rVV10 gives CH4N2Se (Pmc2_1, no. 26) (at a pressure of 1 GPa) a computed band gap Eg of 2.54 eV.

HSE12 gives Ti6VCrMn8 (I4/mmm) a computed band gap Eg of 0.00 eV.

rev-vdW-DF2 predicts that NbZr2B4 (Immm, no. 71) has a computed band gap Eg of 0.00 eV.

WC predicts that AlSrB2O6 (R-3, no. 148) (at a pressure of 8 GPa) has a computed band gap Eg of 0.00 eV.

rev-vdW-DF2 gives PtHf2Se6 (R-3, no. 148) a computed band gap Eg of 0.58 eV.

optB88-vdW predicts that Ga3N2As (R3, no. 146) (using the Ga3N2P cell parameters) has a computed band gap Eg of 0.00 eV.

r²SCAN gives ZrAu4 (I4/m) (-1% biaxial strain in the (001) plane) a computed band gap Eg of 0.00 eV.

HSE06+D3 predicts that SbNS2F6 (C2/m, no. 12) (at a pressure of 4 GPa) has a computed band gap Eg of 3.36 eV.

HSE06+D3 gives C6HCl2N3O6 (C2, no. 5) (at a pressure of 1.5 GPa) a computed band gap Eg of 3.72 eV.

HSE06 gives W2Ca6N6O (R-3, no. 148) (at a pressure of 3 GPa) a computed band gap Eg of 2.06 eV.

M05-2X predicts that C13H17Br2N5O2Pt (P-1, no. 2) has a computed band gap Eg of 5.99 eV.

r2SCAN+rVV10 predicts that HfSnPt2S8 (P2/m) (+2% biaxial strain in the (001) plane, other dimensions held) has a computed band gap Eg of 0.00 eV.

HSEsol gives Al5Ni2Co2W (R3m, no. 160) a computed band gap Eg of 0.00 eV.

AM05 predicts that BaSrNiVO6 (F-43m) has a computed band gap Eg of 0.00 eV.

HSE06 predicts that Ge6SnSe8 (R-3, no. 148) (+1.2% shear, axes [1-100] and [0001]) has a computed band gap Eg of 0.86 eV.

HSEsol gives Ga8N4P2SbAs (Cm, no. 8) a computed band gap Eg of 0.00 eV.

LDA gives ordered TiS0.5Se1.5 (P2_1/m, no. 11) a computed band gap Eg of 0.00 eV.

HSE06 gives Cu2CdGeTe4 (I-4) (-3% biaxial strain in the (001) plane) a computed band gap Eg of 0.41 eV.

HSE06 predicts that SnNi2PtSc4 (R-3m, no. 166) has a computed band gap Eg of 0.00 eV.

BEEF-vdW gives Zn3Ni7 (C2/m, no. 12) a computed band gap Eg of 0.00 eV.

MN12-SX gives HgAsSb (P4/nmm, no. 129) a computed band gap Eg of 0.00 eV.

M06-2X gives SnRaLiNaTe4 (I-4, no. 82) a computed band gap Eg of 4.04 eV.

PBEsol+SOC gives body-centered cubic palladium a computed band gap Eg of 0.00 eV. When Pd (Fm-3m) is measured, the band gap is 0 eV (a metal, no gap).

PBEsol+D3(BJ) gives AlGa3PAs3 (Pmm2, no. 25) (+1.5% uniaxial deformation along [100]) a computed band gap Eg of 1.06 eV.